Simulation summary

* amorphous InGaZnO4 quenched at 270 K/ps, O atom (bonded to 1 In and 2 Ga; 3.04 Å from the defect) at interstitial H (charge -1; as a hydroxyl; nearest metals Zn at 2.5 Å, Ga at 2.8 Å, In at 2.9 Å, Zn at 3.0 Å and Ga at 3.1 Å): HSE06 on r2SCAN geometries (remark: such values missed their lab check; a learned potential made the glass; metals trap two of the electrons, and in HSE06 such forms are almost never as stable as charge +1; includes a lasting rearrangement of the glass) C_Q(¹⁷O) 5.48 MHz